MgZn3S2Se2 [Amm2, #38] by OFR2 -> formation energy -0.96 eV/atom
MgZn2In2Se6 [P1, #1] by PBEsol+D3 -> formation energy -0.68 eV/atom